Computed values

[LDA] Ge8S4TeSe3 in Cm (remark: doubtful: it includes the strain energy of another functional's geometry): formation energy referenced to the Pmc21 phases of Ge₂SSe and Ge₂STe = 6.638 meV/atom
[LDA] Ge8S4Te3Se in Cm (remark: doubtful: it includes the strain energy of another functional's geometry): formation energy referenced to the Pmc21 phases of Ge₂SSe and Ge₂STe = 5.575 meV/atom